First-principles data

| Compound | Space group | System | Method | Remark | Result |
|---|---|---|---|---|---|
| Ta2MoVC4 | Pmm2 | - | optPBE-vdW | - | heat of formation -0.20 eV atom⁻¹ |
| cubic NiCuTe | F-43m, no. 216 | pressurized to 10 GPa | SevenNet-l3i5 (machine-learned potential) | - | atomic volume 15.5 Å³ per atom |
| tetragonal CaSc2Au3 | P4/mmm, no. 123 | - | TM | - | heat of formation -0.69 eV atom⁻¹ |
| rhombohedral Mg2AlBiO6 | R3, no. 146 | - | r2SCAN meta-GGA | doubtful | hole effective mass m_h* harmonically averaged over directions 1.936 m_0 |
| trigonal SrInP | P3m1, no. 156 | - | PET-OMat-S (machine-learned potential) | - | K_0 38 GPa |
| rhombohedral CdSiF6 | R-3, no. 148 | +2% (10-10) biaxial strain | GGA-PBEsol | - | min. optical phonon freq. at Γ (imag. as negative) 97.10 cm^-1 |
| cubic BaSrNb2O6 | Fm-3m, no. 225 | pressurized to 7.5 GPa | r2SCAN meta-GGA | - | atomic volume 13.0 Å³ per atom |
| cubic NbRhSb | F-43m, no. 216 | - | PBEsol+DMFT | - | largest long-lived d-shell local moment in the paramagnetic state 0.376 Bohr magnetons; largest equal-time local magnetic moment of any d shell 1.791 Bohr magnetons; mass enhancement m*/m 1.188 |
| hexagonal Hf4GaC2Se | P-6m2, no. 187 | - | AM05 | - | density of states within about 0.2 eV of the Fermi energy 0.210 states/eV per atom |
| rhombohedral Ca2AgO6I | R3, no. 146 | - | MACE-MPA-0+D3(BJ) (machine-learned potential) | - | K_0 64 GPa |
| rhombohedral Ca2MgN6C6O6 | R-3, no. 148 | - | optB88-vdW | - | atomic volume 10.0 Å³ per atom |
| monoclinic Ga3SnCN3 | Pm, no. 6 | - | PET-OMat-S (machine-learned potential) | - | K_0 148 GPa |
| monoclinic RbIBr | C2/m, no. 12 | - | r2SCAN meta-GGA | - | highest zone-center phonon frequency of the computed cell 177.0 cm^-1 |
| Sc4Co | I4/m | - | MACE-MPA-0 (machine-learned potential) | - | K_0 56 GPa |
| rhombohedral VFeF6 | R-3, no. 148 | +1% (0001) biaxial strain | MACE-MPA-0 (machine-learned potential) | - | min. optical phonon freq. at Γ (imag. as negative) 32.04 cm^-1 |
| Ag2CuIn | P4/mmm | - | SCAN | - | heat of formation 0.03 eV atom⁻¹ |